Relaxed structures from a DFT study of interstitial C near the interface of nitrided SiO2 on the polar faces of 4H-SiC

They can include metastable forms and reference structures, such as a clean host or a free molecule. Learned potentials proposed many of the starting structures, and made any amorphous part.

A periodic cell (C84H3N13O62Si122, charge -2), relaxed in r2SCAN:
284
Lattice="11.0972 0 0 -0.4268 11.089 0 -0.4669 -0.38 26.8402" pbc="T T T"
C 6.521 5.843 0.42
C 7.993 0.67 0.549
C 6.428 7.255 0.581
C 1.994 2.046 0.72
C 3.319 7.288 0.734
C 0.252 7.992 0.703
C 10.092 2.984 0.794
C 1.222 5.074 0.866
N 9.31 5.918 0.938
N 8.499 8.929 0.91
N 5.376 9.72 0.934
N 10.573 11.027 0.921
N 4.951 1.369 0.959
N 7.059 3.381 0.97
N 4.104 4.199 0.986
N 2.441 10.261 0.973
Si 7.129 10.009 1.246
Si 9.719 1.173 1.305
Si 8.036 7.186 1.297
Si 5.038 7.997 1.288
Si 2.014 8.553 1.344
Si 10.104 9.354 1.318
Si 1.573 0.339 1.389
Si 6.658 1.783 1.373
Si 3.698 2.557 1.387
Si 0.73 3.355 1.411
Si 8.627 4.26 1.361
Si 5.819 4.569 1.367
Si 2.957 5.505 1.427
Si -0.141 6.288 1.449
Si 4.109 10.798 1.418
C 9.668 1.148 3.216
C 7.984 7.077 3.239
C 4.957 7.818 3.235
C 10.142 9.262 3.239
C 7.122 10.031 3.197
C 1.569 0.391 3.282
C 6.682 1.824 3.273
C 3.683 2.582 3.289
C 0.726 3.346 3.289
C 8.8 4.11 3.257
C 5.828 4.82 3.253
C 2.869 5.569 3.3
C -0.123 6.303 3.312
C 1.984 8.509 3.251
C 4.109 10.745 3.309
Si 7.533 5.355 3.836
Si 6.693 8.295 3.827
Si 8.827 10.493 3.837
Si 6.26 0.123 3.897
Si 3.269 0.876 3.926
Si 0.282 1.619 3.879
Si 8.382 2.374 3.855
Si 5.406 3.091 3.886
Si 2.437 3.84 3.906
Si 10.512 4.577 3.883
Si 4.577 6.079 3.861
Si 1.582 6.794 3.898
Si 9.673 7.548 3.878
Si 3.692 9.016 3.895
Si 0.72 9.748 3.89
C 6.261 0.136 5.806
C 3.273 0.884 5.821
C 0.285 1.618 5.783
C 8.396 2.364 5.772
C 5.416 3.101 5.789
C 2.43 3.844 5.802
C 10.529 4.58 5.786
C 7.538 5.337 5.769
C 4.57 6.07 5.779
C 1.576 6.8 5.803
C 9.677 7.548 5.787
C 6.686 8.289 5.767
C 3.691 9.016 5.808
C 0.719 9.747 5.795
C 8.824 10.491 5.76
Si 1.565 0.381 6.402
Si 9.671 1.123 6.378
Si 6.694 1.867 6.399
Si 3.713 2.613 6.406
Si 0.716 3.349 6.391
Si 8.81 4.1 6.373
Si 5.843 4.837 6.392
Si 2.868 5.574 6.397
Si -0.143 6.313 6.389
Si 7.964 7.054 6.388
Si 4.986 7.789 6.399
Si 1.994 8.52 6.426
Si 10.104 9.265 6.399
Si 7.118 9.998 6.397
Si 4.126 10.735 6.422
C 1.569 0.375 8.291
C 9.676 1.114 8.273
C 6.695 1.871 8.306
C 3.722 2.615 8.296
C 0.722 3.347 8.289
C 8.814 4.098 8.268
C 5.838 4.83 8.303
C 2.869 5.571 8.293
C -0.145 6.316 8.284
C 7.971 7.05 8.305
C 4.984 7.783 8.311
C 1.993 8.517 8.334
C 10.107 9.267 8.309
C 7.117 9.999 8.306
C 4.128 10.735 8.327
Si -0.132 -0.098 8.926
Si 7.974 0.636 8.923
Si 4.987 1.376 8.933
Si 2.022 2.09 8.881
Si 10.079 2.849 8.854
Si 7.12 3.602 8.92
Si 4.137 4.338 8.936
Si 1.153 5.105 8.879
Si 9.256 5.812 8.916
Si 6.264 6.553 8.931
Si 3.28 7.286 8.948
Si 0.279 8.028 8.943
Si 8.401 8.776 8.93
Si 5.411 9.5 8.94
Si 2.417 10.243 8.952
C 10.076 2.844 10.715
C -0.121 -0.09 10.842
C 7.979 0.639 10.832
C 4.984 1.374 10.838
C 2.035 2.077 10.751
C 7.129 3.604 10.829
C 1.157 5.114 10.752
C 9.263 5.807 10.833
C 6.269 6.55 10.841
C 8.406 8.783 10.836
C 4.14 4.337 10.858
C 3.272 7.277 10.866
C 0.27 8.024 10.864
C 5.406 9.489 10.851
C 2.413 10.236 10.872
Si 0.722 3.342 11.148
Si 9.699 1.151 11.431
Si 6.692 1.88 11.436
Si 8.856 4.07 11.431
Si 7.983 7.053 11.434
Si 7.112 10.004 11.45
Si 1.579 0.402 11.495
Si 3.696 2.608 11.457
Si 5.858 4.829 11.474
Si 2.838 5.548 11.484
Si -0.13 6.282 11.482
Si 4.98 7.756 11.489
Si 1.976 8.501 11.484
Si 10.109 9.286 11.473
Si 4.132 10.732 11.457
C 0.726 3.334 12.877
C 9.718 1.176 13.339
C 6.678 1.888 13.313
C 7.994 7.062 13.307
C 7.106 10.013 13.344
C 3.682 2.616 13.374
C 8.894 4.054 13.361
C 5.899 4.836 13.4
C 2.819 5.507 13.431
C -0.134 6.258 13.448
C 4.964 7.725 13.421
C 1.963 8.49 13.376
C 10.108 9.317 13.392
C 4.131 10.717 13.353
C 1.584 0.422 13.496
Si 6.251 0.162 13.943
Si 0.351 1.844 13.9
Si 8.399 2.362 13.929
Si 2.206 3.741 13.89
Si -0.381 4.388 13.901
Si 7.659 5.336 13.928
Si 3.681 8.988 13.928
Si 8.8 10.558 13.947
Si 3.327 0.892 14.001
Si 5.417 3.13 13.989
Si 9.673 7.588 13.961
Si 6.694 8.268 13.973
Si 4.546 5.965 14.059
Si 1.563 6.737 14.082
Si 0.715 9.749 14.071
C 0.728 3.306 15.199
O 7.958 5.458 15.546
H 6.709 8.262 15.455
O 3.629 0.967 15.629
O 8.381 2.191 15.574
O 3.492 8.948 15.556
O 8.552 10.739 15.588
N 6.298 0.405 15.691
O 4.543 5.673 15.706
N 9.511 7.783 15.679
N 5.372 3.098 15.756
N 0.743 9.435 15.824
N 1.635 6.801 15.865
Si 7.918 0.751 16.2
Si 5.051 1.456 16.287
H 0.713 3.281 16.289
Si 2.139 8.443 16.295
Si 8.991 6.328 16.44
Si 5.008 4.487 16.738
O 10.361 5.452 16.719
Si -0.611 8.781 16.706
Si 0.623 6.26 17.185
O 6.122 5.167 17.717
O 0.041 7.688 17.729
O 7.917 0.856 17.78
O 3.919 3.911 17.84
O 8.216 6.782 17.755
O 2.606 8.427 17.821
O 9.79 9.702 17.839
O 4.888 1.486 17.899
Si 6.876 6.341 18.534
O 1.199 5.659 18.599
O 5.95 7.661 18.704
Si 4.001 2.563 18.757
O 0.276 0.659 18.88
O 2.514 1.982 19.004
Si 10.021 10.457 19.248
Si 7.625 0.366 19.287
O 6.022 10.33 19.316
Si 2.473 8.85 19.361
O 2.075 10.417 19.368
Si 1.724 0.729 19.613
Si 5.54 8.829 19.757
O 8.569 10.8 19.791
O 7.45 5.793 19.931
O 10.163 6.16 20.045
Si 0.701 6.361 20.027
O 3.948 8.771 20.003
O 7.432 1.716 20.144
O 1.433 7.833 20.081
O 4.683 2.75 20.191
O -0.367 9.789 20.58
Si 8.832 5.504 20.736
O 8.908 3.876 20.874
O 6.243 8.447 21.147
O 1.439 0.82 21.215
Si 7.917 2.683 21.368
O 1.193 5.672 21.403
Si 5.12 2.523 21.733
O 6.526 3.314 21.932
Si 0.223 10.627 21.875
O 5.461 0.984 22.134
O 8.682 6.182 22.173
O 7.589 10.437 22.156
O 8.686 1.818 22.498
Si 6.637 9.189 22.519
O 3.89 2.962 22.656
O 10.525 0 22.795
O 1.27 9.839 22.825
Si 8.971 0.309 23.032
Si 1.325 5.756 23.023
O 5.336 9.752 23.283
O 6.441 5.699 23.444
Si 7.785 6.593 23.445
O 7.431 8.159 23.418
Si 5.296 0.184 23.545
O 1.788 4.286 23.477
O 2.454 6.819 23.464
O 3.728 0.177 23.838
O -0.041 6.148 23.772
Si 3.137 3.554 23.961
Si 2.085 10.271 24.184
O 8.602 -0.019 24.58
O 4.204 4.571 24.587
Si 5.431 5.626 24.721
O 4.722 7.105 24.723
O 6.142 0.849 24.767
O 8.663 6.488 24.771
Si 3.14 7.413 24.811
O 2.73 8.974 24.873
O 2.608 2.454 25.016
O 1.546 0.041 25.15
Si 10.151 6.038 25.13
O -0.076 2.069 25.208
O 8.281 2.34 25.319
O 10.037 4.43 25.407
Si 7.595 0.855 25.543
Si 1.406 1.579 25.69
Si 9.737 2.89 25.825
O 6.395 5.093 25.899
O 2.576 6.683 26.145
O -0.276 7.174 26.122
H 0.806 4.693 26.616

A periodic cell (C84H3N13O62Si122, charge -2), relaxed in r2SCAN:
284
Lattice="11.0972 0 0 -0.4268 11.089 0 -0.4669 -0.38 26.8402" pbc="T T T"
C 7.983 0.681 0.553
C 2.028 2.061 0.709
C 3.309 7.279 0.701
C 0.219 7.947 0.697
C 10.118 2.946 0.801
C 6.364 6.482 0.758
N 5.004 1.368 0.936
C 1.211 5.06 0.871
N 8.391 8.779 0.883
N 5.402 9.551 0.856
N 2.447 10.247 0.941
N 10.542 10.97 0.898
N 7.075 3.566 1.047
N 4.191 4.28 0.968
N 9.271 5.844 1.065
Si 9.726 1.134 1.314
Si 5.083 7.815 1.294
Si 2.004 8.543 1.335
Si 10.051 9.283 1.295
Si 7.1 9.969 1.272
Si 1.572 0.324 1.362
Si 6.679 1.881 1.383
Si 3.76 2.588 1.366
Si 0.758 3.332 1.428
Si 8.759 4.142 1.429
Si 5.838 4.772 1.444
Si 2.95 5.509 1.432
Si 8.033 7.082 1.429
Si 4.144 10.742 1.361
Si -0.151 6.254 1.492
C 9.684 1.124 3.22
C 4.996 7.762 3.212
C 1.996 8.489 3.23
C 10.128 9.231 3.215
C 7.13 10.015 3.198
C 1.581 0.373 3.252
C 6.709 1.832 3.266
C 3.715 2.581 3.264
C 0.745 3.329 3.297
C 8.833 4.079 3.305
C 5.855 4.817 3.318
C 2.886 5.553 3.3
C -0.105 6.285 3.338
C 7.986 7.047 3.303
C 4.146 10.717 3.252
Si 6.698 8.284 3.846
Si 8.835 10.479 3.846
Si 6.28 0.12 3.886
Si 3.295 0.855 3.89
Si 0.3 1.597 3.877
Si 8.407 2.342 3.887
Si 5.432 3.073 3.904
Si 2.456 3.821 3.907
Si 10.545 4.557 3.923
Si 7.563 5.317 3.928
Si 4.584 6.057 3.905
Si 1.604 6.779 3.911
Si 9.694 7.524 3.914
Si 3.717 8.987 3.863
Si 0.728 9.729 3.869
C 6.28 0.118 5.791
C 3.295 0.858 5.79
C 0.305 1.594 5.778
C 8.417 2.337 5.789
C 5.435 3.075 5.797
C 2.452 3.819 5.799
C 10.553 4.556 5.808
C 7.561 5.308 5.814
C 4.585 6.045 5.801
C 1.596 6.777 5.806
C 9.696 7.527 5.804
C 6.701 8.265 5.775
C 3.716 8.989 5.778
C 0.732 9.724 5.774
C 8.842 10.466 5.759
Si 1.586 0.357 6.394
Si 9.694 1.097 6.39
Si 6.71 1.843 6.414
Si 3.732 2.585 6.41
Si 0.74 3.322 6.402
Si 8.837 4.071 6.407
Si 5.855 4.808 6.42
Si 2.882 5.549 6.414
Si -0.122 6.293 6.41
Si 7.983 7.037 6.415
Si 5.002 7.769 6.412
Si 2.013 8.501 6.418
Si 10.124 9.247 6.41
Si 7.133 9.98 6.402
Si 4.144 10.714 6.411
C 1.586 0.357 8.283
C 9.693 1.095 8.277
C 6.709 1.853 8.31
C 3.733 2.594 8.296
C 0.738 3.327 8.291
C 8.83 4.079 8.286
C 5.85 4.811 8.318
C 2.88 5.552 8.299
C -0.13 6.299 8.293
C 7.984 7.036 8.318
C 4.995 7.768 8.312
C 2.007 8.503 8.323
C 10.121 9.253 8.312
C 7.13 9.984 8.304
C 4.142 10.717 8.315
Si -0.114 -0.113 8.935
Si 7.988 0.619 8.932
Si 5 1.357 8.936
Si 2.034 2.072 8.889
Si 10.097 2.829 8.869
Si 7.133 3.584 8.935
Si 4.146 4.318 8.948
Si 1.166 5.085 8.892
Si 9.27 5.796 8.932
Si 6.274 6.538 8.943
Si 0.294 8.014 8.949
Si 8.414 8.764 8.94
Si 5.423 9.486 8.944
Si 3.29 7.272 8.953
Si 2.432 10.226 8.951
C 10.089 2.831 10.723
C -0.109 -0.1 10.846
C 7.988 0.625 10.833
C 4.993 1.361 10.835
C 2.043 2.065 10.755
C 7.138 3.593 10.833
C 1.165 5.099 10.759
C 9.272 5.796 10.839
C 6.275 6.541 10.845
C 8.415 8.774 10.84
C 5.415 9.48 10.85
C 4.147 4.323 10.862
C 3.281 7.266 10.863
C 0.279 8.015 10.862
C 2.423 10.224 10.867
Si 0.732 3.329 11.164
Si 9.707 1.142 11.441
Si 6.703 1.867 11.44
Si 8.867 4.056 11.442
Si 7.99 7.043 11.438
Si 1.591 0.392 11.502
Si 3.702 2.594 11.464
Si 5.864 4.817 11.476
Si 2.842 5.537 11.492
Si -0.117 6.27 11.49
Si 4.985 7.749 11.492
Si 1.986 8.489 11.487
Si 10.118 9.277 11.476
Si 7.119 9.994 11.455
Si 4.14 10.72 11.461
C 0.735 3.32 12.893
C 9.723 1.166 13.343
C 6.682 1.878 13.312
C 7.998 7.051 13.308
C 7.111 10.003 13.349
C 3.688 2.604 13.375
C 8.901 4.047 13.365
C 5.903 4.825 13.397
C 2.825 5.498 13.433
C -0.128 6.247 13.447
C 4.969 7.717 13.42
C 1.966 8.482 13.378
C 10.112 9.307 13.393
C 4.137 10.706 13.356
C 1.592 0.411 13.496
Si 6.253 0.154 13.943
Si 0.356 1.827 13.919
Si 8.404 2.355 13.919
Si 2.217 3.731 13.906
Si -0.377 4.379 13.909
Si 7.661 5.324 13.928
Si 3.684 8.978 13.927
Si 3.333 0.881 14.001
Si 5.421 3.12 13.986
Si 9.678 7.576 13.955
Si 6.699 8.257 13.973
Si 8.804 10.551 13.953
Si 4.55 5.959 14.052
Si 1.566 6.728 14.075
Si 0.717 9.743 14.07
C 0.734 3.294 15.214
H 6.711 8.248 15.456
O 3.629 0.96 15.634
O 8.382 2.194 15.566
O 7.936 5.449 15.551
O 3.49 8.934 15.557
O 8.546 10.738 15.594
N 6.297 0.403 15.693
O 4.55 5.683 15.701
N 9.506 7.771 15.672
N 5.374 3.099 15.755
N 0.736 9.43 15.826
N 1.627 6.793 15.866
Si 7.915 0.76 16.193
Si 5.05 1.457 16.282
H 0.718 3.271 16.304
Si 2.132 8.435 16.29
Si 8.974 6.323 16.433
Si 5.004 4.492 16.725
O 10.341 5.447 16.727
Si -0.623 8.774 16.695
Si 0.605 6.258 17.174
O 6.102 5.178 17.721
O 8.198 6.79 17.746
O 0.028 7.688 17.728
O 7.9 0.898 17.774
O 3.904 3.926 17.822
O 2.591 8.43 17.821
O 9.745 9.682 17.823
O 4.887 1.501 17.899
Si 6.847 6.37 18.513
O 1.163 5.663 18.602
Si 3.978 2.577 18.73
O 5.925 7.698 18.671
O 0.255 0.656 18.802
O 2.487 1.996 18.942
Si 9.987 10.475 19.203
Si 7.6 0.407 19.274
O 5.999 10.366 19.303
Si 2.451 8.867 19.354
O 2.053 10.434 19.364
Si 1.693 0.75 19.551
Si 5.516 8.861 19.727
O 8.979 -0.24 19.769
O 7.399 5.848 19.931
O 10.11 6.223 20.047
Si 0.653 6.393 20.002
O 3.928 8.797 19.997
O 7.395 1.75 20.145
O 1.41 7.851 20.082
O 4.625 2.77 20.184
O -0.401 9.822 20.544
Si 8.78 5.554 20.727
O 8.867 3.925 20.855
O 1.376 0.887 21.146
O 6.229 8.482 21.116
Si 7.872 2.738 21.354
O 1.125 5.675 21.373
Si 5.077 2.578 21.722
Si 0.171 10.697 21.815
O 6.48 3.379 21.909
O 7.523 10.533 22.102
O 5.413 1.048 22.153
O 8.609 6.203 22.179
O 8.632 1.892 22.508
Si 6.606 9.262 22.468
O 10.475 0.069 22.738
O 3.853 3.026 22.653
O 1.226 9.935 22.775
Si 8.924 0.37 22.995
Si 1.218 5.771 22.984
O 5.298 9.799 23.238
Si 7.737 6.696 23.431
O 2.284 6.891 23.439
O 7.445 8.275 23.38
Si 5.263 0.222 23.545
O 1.717 4.32 23.459
O 6.333 5.896 23.451
O -0.156 6.127 23.73
O 3.702 0.195 23.877
Si 3.095 3.646 23.933
Si 1.989 10.363 24.154
O 8.579 -0.014 24.54
O 4.122 4.746 24.494
Si 5.234 5.913 24.648
O 4.531 7.384 24.6
O 6.124 0.853 24.777
O 8.618 6.61 24.761
Si 2.935 7.519 24.778
O 2.46 9.04 24.917
O 2.622 2.559 25.032
O 1.467 0.164 25.095
Si 10.077 6.064 25.106
O -0.068 2.195 25.208
O 8.276 2.32 25.338
Si 7.587 0.841 25.532
O 9.935 4.483 25.454
Si 1.405 1.679 25.682
Si 9.704 2.925 25.832
O 7.091 4.823 25.925
O 2.546 6.682 26.113
O -0.301 7.139 26.12
C 6.148 5.613 26.19
H 0.776 4.699 26.621

A periodic cell (C84H3N13O62Si122, charge -2), relaxed in r2SCAN:
284
Lattice="11.0972 0 0 -0.4268 11.089 0 -0.4669 -0.38 26.8402" pbc="T T T"
C 5.637 6.453 0.43
C 7.973 0.67 0.533
C 7.066 6.137 0.493
C 1.992 2.033 0.712
C 3.15 7.314 0.719
C 0.201 7.978 0.716
C 10.095 2.954 0.776
N 4.962 1.329 0.929
N 7.024 3.491 0.923
C 1.262 5.033 0.862
N 8.415 8.832 0.89
N 5.381 9.562 0.884
N 10.541 10.988 0.9
N 4.131 4.179 0.985
N 9.482 5.812 1.02
N 2.426 10.251 0.955
Si 7.094 9.989 1.239
Si 9.709 1.152 1.283
Si 6.643 1.852 1.325
Si 5.819 4.797 1.307
Si 8.28 7.066 1.348
Si 4.89 7.843 1.264
Si 1.941 8.568 1.344
Si 10.052 9.321 1.299
Si 1.56 0.327 1.36
Si 3.717 2.543 1.364
Si 0.737 3.329 1.401
Si 8.675 4.215 1.364
Si 2.982 5.485 1.399
Si 4.121 10.739 1.368
Si -0.031 6.247 1.485
C 9.671 1.139 3.201
C 6.691 1.838 3.234
C 5.846 4.838 3.237
C 8.004 7.067 3.233
C 4.977 7.787 3.205
C 10.132 9.252 3.221
C 7.122 10.028 3.179
C 1.568 0.38 3.26
C 3.696 2.571 3.27
C 0.733 3.335 3.281
C 8.811 4.098 3.259
C 2.884 5.561 3.288
C -0.086 6.297 3.342
C 1.988 8.505 3.251
C 4.126 10.727 3.265
Si 8.388 2.365 3.847
Si 5.42 3.104 3.849
Si 7.54 5.337 3.841
Si 6.7 8.291 3.811
Si 8.829 10.491 3.826
Si 6.265 0.133 3.865
Si 3.279 0.865 3.893
Si 0.287 1.61 3.868
Si 2.449 3.83 3.89
Si 10.53 4.567 3.885
Si 4.589 6.06 3.862
Si 1.611 6.787 3.912
Si 9.701 7.543 3.888
Si 3.708 9.006 3.867
Si 0.72 9.743 3.878
C 6.696 8.28 5.748
C 8.831 10.484 5.747
C 6.269 0.136 5.78
C 3.284 0.872 5.796
C 0.293 1.61 5.773
C 8.404 2.356 5.762
C 5.428 3.1 5.765
C 2.44 3.836 5.79
C 10.54 4.571 5.785
C 7.551 5.331 5.765
C 4.579 6.063 5.777
C 1.594 6.794 5.81
C 9.688 7.54 5.786
C 3.706 9.006 5.785
C 0.724 9.74 5.783
Si 1.575 0.374 6.389
Si 9.68 1.116 6.37
Si 6.7 1.865 6.385
Si 3.726 2.605 6.386
Si 0.728 3.34 6.385
Si 8.822 4.092 6.37
Si 5.852 4.829 6.385
Si 2.881 5.564 6.397
Si -0.128 6.304 6.388
Si 7.974 7.047 6.385
Si 4.995 7.781 6.391
Si 2.007 8.515 6.417
Si 10.112 9.261 6.394
Si 7.123 9.995 6.381
Si 4.137 10.729 6.403
C 1.58 0.37 8.28
C 9.684 1.109 8.264
C 6.702 1.866 8.293
C 3.732 2.608 8.282
C 0.732 3.342 8.281
C 8.823 4.093 8.262
C 5.847 4.824 8.296
C 2.878 5.564 8.29
C -0.135 6.311 8.28
C 7.979 7.047 8.298
C 4.992 7.779 8.302
C 2.003 8.515 8.325
C 10.115 9.263 8.301
C 7.123 9.995 8.292
C 4.137 10.73 8.312
Si 10.089 2.844 8.848
Si -0.122 -0.101 8.919
Si 7.981 0.632 8.914
Si 4.995 1.371 8.924
Si 2.032 2.085 8.873
Si 7.128 3.597 8.914
Si 4.146 4.33 8.931
Si 1.163 5.099 8.876
Si 9.264 5.808 8.912
Si 6.271 6.548 8.925
Si 3.288 7.281 8.943
Si 0.288 8.024 8.938
Si 8.408 8.773 8.923
Si 5.418 9.496 8.932
Si 2.427 10.24 8.945
C 2.044 2.074 10.744
C 10.084 2.841 10.707
C 1.164 5.111 10.748
C -0.112 -0.092 10.835
C 7.985 0.637 10.823
C 4.991 1.37 10.83
C 7.136 3.601 10.822
C 9.27 5.805 10.827
C 6.275 6.548 10.834
C 8.412 8.783 10.828
C 5.412 9.487 10.844
C 4.147 4.332 10.853
C 3.279 7.274 10.861
C 0.278 8.021 10.858
C 2.421 10.233 10.866
Si 0.73 3.339 11.144
Si 9.706 1.149 11.425
Si 6.698 1.877 11.432
Si 8.863 4.068 11.425
Si 7.989 7.051 11.429
Si 7.118 10.003 11.446
Si 1.588 0.4 11.492
Si 3.704 2.604 11.455
Si 5.865 4.826 11.47
Si 2.845 5.545 11.483
Si -0.122 6.28 11.48
Si 4.986 7.754 11.486
Si 1.983 8.498 11.483
Si 10.116 9.285 11.468
Si 4.139 10.73 11.457
C 0.733 3.332 12.872
C 9.724 1.176 13.33
C 6.683 1.888 13.308
C 8 7.063 13.3
C 7.109 10.014 13.34
C 3.688 2.615 13.373
C 8.9 4.054 13.353
C 5.906 4.836 13.395
C 2.825 5.507 13.433
C -0.128 6.257 13.445
C 4.969 7.726 13.416
C 1.968 8.487 13.375
C 10.113 9.318 13.385
C 4.136 10.716 13.355
C 1.592 0.422 13.495
Si 6.254 0.165 13.947
Si 0.356 1.843 13.896
Si 8.405 2.363 13.921
Si 2.212 3.74 13.889
Si -0.376 4.387 13.897
Si 7.666 5.336 13.924
Si 3.684 8.986 13.93
Si 8.804 10.559 13.941
Si 3.334 0.893 14.009
Si 5.423 3.132 13.991
Si 9.678 7.589 13.957
Si 6.7 8.268 13.969
Si 4.553 5.966 14.058
Si 1.566 6.734 14.093
Si 0.72 9.748 14.07
C 0.731 3.304 15.195
O 7.969 5.458 15.54
H 6.715 8.262 15.45
O 3.64 0.975 15.638
O 8.389 2.197 15.564
O 3.491 8.943 15.557
O 8.554 10.744 15.579
N 6.3 0.417 15.695
O 4.557 5.685 15.704
N 9.515 7.786 15.672
N 5.377 3.11 15.756
N 0.744 9.436 15.82
N 1.631 6.799 15.879
Si 7.924 0.76 16.197
Si 5.057 1.473 16.304
H 0.714 3.28 16.284
Si 2.137 8.442 16.301
Si 8.997 6.332 16.438
Si 5.021 4.502 16.743
O 10.365 5.457 16.726
Si -0.614 8.79 16.703
Si 0.616 6.27 17.214
O 6.142 5.175 17.714
O 8.226 6.794 17.749
O 0.029 7.704 17.736
O 7.927 0.873 17.774
O 3.927 3.939 17.846
O 2.593 8.429 17.828
O 9.78 9.721 17.823
O 4.909 1.529 17.921
Si 6.89 6.353 18.536
O 1.158 5.675 18.644
O 5.956 7.671 18.683
O 0.292 0.671 18.848
Si 4.011 2.603 18.785
O 2.529 1.998 18.996
Si 10.026 10.481 19.23
Si 7.629 0.387 19.282
O 6.035 10.341 19.3
Si 2.473 8.863 19.369
O 2.083 10.432 19.365
Si 1.732 0.747 19.599
Si 5.547 8.839 19.739
O 9.009 -0.25 19.784
O 7.466 5.815 19.931
O 3.957 8.787 19.987
O 7.425 1.74 20.129
Si 0.703 6.378 20.091
O 1.438 7.852 20.102
O 4.643 2.831 20.239
O 10.162 6.218 20.184
O -0.362 9.808 20.557
O 8.948 3.881 20.842
Si 8.808 5.514 20.801
O 6.248 8.449 21.122
O 1.428 0.846 21.196
Si 7.938 2.708 21.344
O 1.259 5.682 21.44
Si 5.148 2.64 21.775
O 6.577 3.399 21.899
Si 0.218 10.649 21.855
O 5.471 1.087 22.138
O 7.581 10.435 22.135
O 8.519 6.075 22.262
O 8.678 1.823 22.479
Si 6.612 9.195 22.501
O 10.517 0.013 22.773
O 4.018 3.126 22.79
O 1.268 9.87 22.806
Si 8.961 0.311 23.004
Si 1.403 5.818 23.061
O 5.3 9.805 23.212
O 7.371 8.169 23.421
Si 5.282 0.236 23.511
O 2.492 6.937 23.462
O 1.924 4.403 23.602
Si 7.675 6.585 23.552
O 3.711 0.239 23.792
O 6.332 5.757 23.769
O 0.004 6.172 23.773
Si 3.266 3.672 24.123
Si 2.075 10.331 24.158
O 8.598 -0.015 24.557
O 6.132 0.853 24.76
O 8.724 6.642 24.768
O 4.724 7.276 24.846
Si 3.144 7.511 24.839
O 4.295 4.604 24.901
O 2.703 9.067 24.905
O 1.528 0.103 25.113
O 2.655 2.496 25.065
Si 10.164 6.075 25.105
O -0.053 2.143 25.195
Si 5.427 5.774 25.239
O 8.284 2.341 25.306
O 9.994 4.47 25.393
Si 7.591 0.859 25.513
Si 1.423 1.631 25.675
Si 9.732 2.92 25.802
O 6.861 5.267 26.03
O 2.488 6.746 26.122
O -0.262 7.161 26.153
H 0.815 4.684 26.611
